Formula	Symmetry	Method	Average distance between Ca and its 9 nearest neighbours [Å]
Sr<sub>3</sub>CaFePtO<sub>8</sub>	Amm2	r²SCAN	2.636